Simulation summary

formula	symmetry	functional	resistivity at 300 K of a square wire 8 nm wide [μΩ cm]
Mg-Pd-Pt compound Mg2PdPt	P4/mmm, tetragonal	GGA-PBEsol	10.7